La2Ni4InPb (Pmm2), 1 + 1 superlattice by r2SCAN meta-GGA => average distance d_avg from Pb to the 4 nearest atoms 2.731 angstrom